Task: estimate the TM result for Y4SiPTe2 (P2/m).
Answer: D(E) averaged from about 0.4 eV below to about 0.4 eV above EF 0.276 states/eV per atom

Task: estimate the PBEsol result for a neutral V vacancy in VNiP (P-62m) (27-atom cell).
Answer: D(E) averaged from about 0.4 eV below to about 0.4 eV above EF 0.847 states/eV per atom